r2SCAN predicts that Co2PtSi4 [R-3m, rhombohedral] has a hyperbolic bandwidth of 0.00 eV and an avg. Im ε_inter for λ from 800 to 2500 nm of 19.
r2SCAN gives Sr3Ir3Ga8 [Immm] a hyperbolic bandwidth of 0.00 eV and an avg. Im ε_inter for λ from 800 to 2500 nm of 33.
r2SCAN predicts that Al2MnPd3 [P4/mmm, tetragonal] has a hyperbolic bandwidth of 0.02 eV and an avg. Im ε_inter for λ from 800 to 2500 nm of 41.
r2SCAN gives Ag2Y3Zn7 [R-3m, rhombohedral] a hyperbolic bandwidth of 0.00 eV and an avg. Im ε_inter for λ from 800 to 2500 nm of 46.